Calculated properties

orthorhombic MgSiN₂, (100) facet, 10.6 Å film by PBE+D3 → electron affinity 2.3 eV
HfZrS4 [P21/c], (010) surface, 6.3 Å film by HSE06@PBE → ionization potential 7.4 eV
PbGeS₃, atomically thin sheet by revPBE+D3(BJ) → ionization potential 5.8 eV
zirconium silicide Zr₂Si [I4/mcm], (101) facet, 4.1 Å film by DFT (PBE) → density of states within about 0.2 eV of the Fermi level 1.044 states/eV per atom
Si₅Ge₇N₁₆ [P1], C substitutional on N (C_{N}) (site 10 of 16), 1 in 16 by DFT (PBE) → substitution energy 2.8 eV
Zn₂PI [P3m1], (112̄0) facet, 6.0 Å film by PBE0@PBE → computed band gap 3.6 eV
niobium phosphide NbP [I4₁md], (110) facet, 5.9 Å film by DFT (PBEsol) → surface energy 2.5 J/m²
SnPbSSe [R3m], (112̄0) facet, 4.3 Å film by HSE06@PBE → computed band gap 2.0 eV